DFT results

crystal, symmetry, theory, ΔE_mix vs. C2/m NbAsP and C2/m TaAsP [meV atom⁻¹]
TaNb3As4P4, P1, HSE06, -0.486